Calculated properties

Li7TaO6 in R3, no. 146, ε_biax = +0.5% in the (10-10) plane by DFT (LDA) (remark: doubtful: the differences between the cells may be largely numerical noise or rounding) → effective mass of electrons 2.24 m₀
tantalum arsenide (TaAs) in Cmcm, no. 63 by DFT-PBEsol → Debye temperature (elastic) 360.4 K